{"compound": "MgTiCu4", "space_group": "F-43m", "system": "neutral Ti vacancy, 24-atom cell, from the pure elements", "method": "MACE-MPA-0 (machine-learned potential)", "defect formation energy [eV]": 0.75}